First-principles data

Crystal & Space group & Theory & Computed bandgap [eV] \\
\hline
magnesite (magnesium carbonate) & R$\bar{3}$c & RPBE & 5.04 \\